the Σ3 (22-1)/(001)[1-10] asymmetric tilt grain boundary in fcc Au / r²SCAN (remark: this method missed its lab check) / grain boundary energy 0.263 J/m² / excess volume per area 0.23 Å